| formula | symmetry | case | functional | remark | result |
|---|---|---|---|---|---|
| RuIr4Co3 | P4/mmm | (110) surface, 7.5 Å film | DFT-r2SCAN | doubtful | avg. NN distance r_NN 2.540 angstrom; height difference between the highest and lowest nuclei in the film 5.596 angstrom; shortest interatomic distance 2.526 angstrom |
| Fe2Co3Cu3 | #115 | nickel incorporated on the cobalt sublattice (Ni_Co) (next to 4 Co, 4 Cu and 4 Fe), 8.33% Ni-doped | WC | - | density of states within about 0.4 eV of the Fermi energy 0.773 states/eV per atom; spin polarization ratio near the Fermi energy -55.99 %; total spin moment m_s of the cell 40.06 μB; maximum local spin moment 2.678 μB |
| MgZn2F6 | #162 | - | r2SCAN+D4 | - | effective mass of electrons 0.50 m_e |
| Au4In2Sb | #166 | - | DFT-r2SCAN | - | mean atomic volume 22.2 Å³ per atom |
| Pd2AgSe4 | Fd-3m | neutral Ag-on-Se antisite, 56-atom cell, from the pure elements | DFT-PBEsol | - | defect formation energy 1.36 eV |
| SrLa2AlO | #123 | neutral lanthanum-site vacancy (V_La), 30 atoms/cell | MS-B86bl | - | density of states within about 0.4 eV of the Fermi energy 0.525 states/eV per atom |
| BaAg2Sb2 | #129 | (110) surface, 9.5 Å slab | r2SCAN+SOC | - | surface energy γ 0.63 J m⁻² |
| CoAgCu | #12 | neutral cobalt-site vacancy (V_Co), 36-atom supercell, referenced to the pure elements | SevenNet-l3i5 (machine-learned potential) | - | defect formation energy 0.80 eV |
| HfVO4 | #47 | (001) surface, 10.0 Å slab | DFT-HSE06 | - | maximum local spin moment 0.890 μB |
| MgCdSe2 | #156 | neutral selenium-site vacancy (V_Se) (site 6 of 6), 48-atom supercell, referenced to the pure elements | MACE-MPA-0 (machine-learned potential) | - | defect formation energy 4.45 eV |
| D0c Pt3Al | - | lithium incorporated on the aluminum sublattice (Li_Al), 12.5% Li-doped | DFT-PBEsol | - | density of states within about 0.4 eV of the Fermi energy 0.611 states/eV per atom |
| Au3Ag2In | #10 | (001) surface, 6.4 Å slab | DFT-PBEsol | doubtful: the k-mesh, or the interpolation on it, may be too coarse | density of states within about 0.2 eV of the Fermi energy 0.373 states/eV per atom |